ordered NaCl<sub>0.8</sub>Br<sub>0.2</sub> (R-3m, No. 166), (11-20) face, slab thickness = 8.0 Å
functional: PET-OMat-S (machine-learned potential)
surface energy: 0.29 J m⁻²

rock-salt YN (Fm-3m), (001) surface, 14.6 Å film
functional: r²SCAN
surface energy: 1.14 J m⁻²